DFT results

formula  space group  theory  mean imaginary part of the interband dielectric function from 800 to 2500 nm
Au3PdCa4  I4/mmm  r²SCAN  8.6